{"formula": "tetragonal TaVO₅", "sg": "I4mm, tetragonal", "case": "at 4 GPa", "xc": "PBEsol", "calculated band gap [eV]": 0.17}
{"formula": "B1 BaO", "measured": "band gap 4.2 eV (single crystal)", "xc": "LDA", "calculated band gap [eV]": 2.03}